Calculated properties

At the transition-state theory on optB88-vdW//r2SCAN+rVV10 level, tetraisopropoxohafnium adsorbed on a-Al2O3 (7.2 OH/nm²) (surface cell area 2.22 nm²) (remark: not checked against measurements; includes a surface proton's move; one patch of a glass that a learned potential made; the slab has a lower form) shows a Arrhenius activation energy of molecular desorption (250 °C) of 2.70 eV, a log10 of the rate constant of molecular desorption in s⁻¹ (150 °C) of -9.4, a log10 of the rate constant of molecular desorption in s⁻¹ (250 °C) of -3.2, a log10 of the rate constant of molecular desorption in s⁻¹ (350 °C) of 0.9 and a log10 of the rate constant of molecular desorption in s⁻¹ (450 °C) of 3.9.

According to transition-state theory on r2SCAN+rVV10, methoxo(methyl)bis(methylcyclopentadienyl)hafnium adsorbed on Cu(111) (clean surface) (surface cell area 1.48 nm²) has a Arrhenius activation energy of molecular desorption (250 °C) of 1.13 eV, a log10 of the prefactor of molecular desorption in s⁻¹ (250 °C) of 18.1, a log10 of the rate constant of molecular desorption in s⁻¹ (150 °C) of 4.6, a log10 of the rate constant of molecular desorption in s⁻¹ (250 °C) of 7.2, a log10 of the rate constant of molecular desorption in s⁻¹ (350 °C) of 9.0 and a log10 of the rate constant of molecular desorption in s⁻¹ (450 °C) of 10.2.

At the transition-state theory on ωB97M-V//r2SCAN+rVV10 level, MoO2Cl2 adsorbed on a full inhibitor layer of butanethiol (bound by BuSH + OH* → C4H9S* + H2O; 2.7 per nm²) on amorphous TiO2 with 4.1 OH per nm² (1.46 nm² cell) (remark: not checked against measurements; one patch of a glass that a learned potential made; with estimated vibrations) shows a Arrhenius activation energy of molecular desorption (400 °C) of 1.35 eV, a log10 of the rate constant of molecular desorption in s⁻¹ (250 °C) of 4.8, a log10 of the rate constant of molecular desorption in s⁻¹ (400 °C) of 7.8 and a log10 of the rate constant of molecular desorption in s⁻¹ (550 °C) of 9.6.

At the transition-state theory on ωB97M-V//r2SCAN+rVV10 level, tricarbonyl(trimethylenemethane)ruthenium adsorbed on a full inhibitor layer of acetic acid (bound by AcOH + OH* → C2H3O2* + H2O; 3.4 per nm²) on amorphous SiO2 with 4.1 OH per nm² (1.45 nm² cell) (remark: not checked against measurements; one patch of a glass that a learned potential made; the slab has a lower form; with estimated vibrations) shows a Arrhenius activation energy of molecular desorption (250 °C) of 0.55 eV, a log10 of the rate constant of molecular desorption in s⁻¹ (150 °C) of 11.0 and a log10 of the rate constant of molecular desorption in s⁻¹ (250 °C) of 12.3.